{"compound": "SrMg2As2O8", "space_group": "P-1", "method": "r2SCAN", "position of the strongest infrared absorption band [1/cm]": 781, "integrated molar absorption coefficient of the strongest IR band [km/mol]": 694, "total intensity of the IR-active modes [km/mol]": 6506, "max. polar LO freq. [1/cm]": 925}
{"compound": "CuTa2O6", "space_group": "P42/mnm", "method": "r2SCAN", "remark": "has imaginary modes", "frequency of the most unstable phonon mode [1/cm]": -256, "ω_max [1/cm]": 911}
{"compound": "Cr2Cs3Cl9", "space_group": "P63/mmc", "method": "r2SCAN+U+rVV10 and HSE06", "max. polar LO freq. [1/cm]": 374}
{"compound": "spinel ZnY2S4", "system": "negative charge carriers (e⁻)", "method": "HSE06 + SOC", "thermopower at 600 K for a doping level of 1e+18 cm⁻³ [μV K⁻¹]": -418, "thermopower at 600 K for a doping level of 1e+19 cm⁻³ [μV K⁻¹]": -227, "thermopower at 600 K for a doping level of 1e+20 cm⁻³ [μV K⁻¹]": -80}
{"compound": "MgMnCr4Se8", "space_group": "F-43m", "method": "HSE06", "electronic dielectric constant": 8.29, "refractive index n": 2.88, "birefringence Δn": 0.000, "electronic zero-frequency reflectivity R(0)": 0.235, "electronic contribution to the polarizability [Å³ per formula unit]": 51.6}
{"compound": "IrRhSr2O8", "space_group": "P-1", "method": "r2SCAN", "average phonon frequency of the Sr atoms [1/cm]": 132, "average phonon frequency of the Rh atoms [1/cm]": 254, "average phonon frequency of the Ir atoms [1/cm]": 199, "average phonon frequency of the O atoms [1/cm]": 429}
{"compound": "C4H12N2NiO6S2", "space_group": "P21/c", "method": "r2SCAN+rVV10", "average on-site force constant of N [N/m]": 794, "average on-site force constant of H [N/m]": 245, "average on-site force constant of Ni [N/m]": 199, "average on-site force constant of C [N/m]": 802, "average on-site force constant of O [N/m]": 359, "average on-site force constant of S [N/m]": 1163}
{"compound": "AlY3Se6", "space_group": "Cmc21", "method": "r2SCAN+rVV10 and r2SCAN", "maximum longitudinal piezoelectric stress coefficient [C/m²]": 0.06, "effective d_33 along the optimum direction [pC/N]": 1.0, "highest piezoelectric d constant for shear deformation [pC/N]": 2.2, "magnitude of the hydrostatic piezoelectric coefficient d_h [pC/N]": 1.0, "maximum g_33 over all directions [mV m/N]": 9.3, "max. thickness-mode k² [%]": 0.0}